Calculated properties

| crystal | space group | case | theory | remark | result | experiment |
|---|---|---|---|---|---|---|
| Al5B2P7 | Imm2, No. 44 | +1.5% isotropic strain within the (001) plane | PET-OMat-S+D3(BJ) (machine-learned potential) | - | cell volume per atom 17.7 Å3/atom | - |
| Lu2InGaSe6 | P-6m2, No. 187 | using the Sc2InGaSe6 cell parameters | HSE06 | - | calculated Eg^dir 0.302 eV | - |
| InGaNAs | R3m | - | MACE-MPA-0 (machine-learned potential) | without LO-TO splitting | highest-frequency Γ mode without LO–TO splitting 448 1/cm | - |
| TiNbRu4IrAl3 | Amm2, No. 38 | -0.75% isotropic strain within the (100) plane | r²SCAN | - | strain-induced change in total energy 2.340 meV atom⁻¹; average in-plane normal stress (+ tensile, − compressive) -3.233 GPa | - |
| Au2In3Bi | R3m, No. 160 | - | rSCAN | - | mean density of states in a window of roughly ±0.2 eV centred on EF 0.368 states/eV per atom | - |
| Zn5Al3 | F222 | - | GGA-PBEsol | doubtful | mean density of states in a window of roughly ±0.2 eV centred on EF 0.327 states/eV per atom | - |
| NbFeSb half-Heusler | - | - | GGA-PBEsol | - | harmonic mean of the directional hole effective masses 0.929 m_0; G_VRH 87.20 GPa; VRH-averaged elastic modulus E 225.9 GPa; elastic stiffness constant C11 341.7 GPa; elastic stiffness constant C12 105.4 GPa | - |
| tetragonal WO3 | P4/nmm, No. 129 | - | GGA-PBE | - | elastic stiffness constant C33 149.6 GPa; elastic stiffness constant C44 57.03 GPa | - |
| TiTaNb2N4 | P3m1, No. 156 | - | LDA | doubtful: it includes the strain energy of another functional's geometry | enthalpy of formation -1.63 eV atom⁻¹ | - |
| Mo2Ru3Ag3 | Amm2, No. 38 | applied [001]–[010] shear of +1.8% | MACE-MPA-0 (machine-learned potential) | - | strain-induced change in total energy 0.542 meV atom⁻¹; shear stress 0.634 GPa | - |
| HfTaGe2 | P4/mmm | - | MACE-MPA-0 (machine-learned potential) | - | bulk elastic modulus 132 GPa | - |
| PtIr | P-3m1, No. 164 | - | GGA-PBEsol | - | cell volume per atom 14.6 Å3/atom | - |
| CrF3 | R-3c, No. 167 | - | PBEsol+U | - | magnetization M 0.75 μ_B/atom | - |
| InGa2Al3P6 | Cm, No. 8 | +1.6% uniaxial deformation along [001], cell otherwise fixed | GGA-PBEsol | - | harmonic mean of the directional hole effective masses 0.270 m_0; strain-induced change in total energy 1.964 meV atom⁻¹; σ (uniaxial, tension positive) 1.946 GPa | - |
| K2TaNbO6 | P4mm, No. 99 | [100] axis strained uniaxially by -1.5% | HSE06@PBE | - | calculated Eg 3.51 eV | unstrained KTa0.5Nb0.5O3 (alloy): band gap = 3.6 eV |
| Mo2S3Se | P3m1, No. 156 | [0001] axis strained uniaxially by -2% | GFN1-xTB (tight binding) | doubtful: it relaxed to a cell whose proportions differ from the given one's by over 8% | CBM effective mass 0.80 m_0 | - |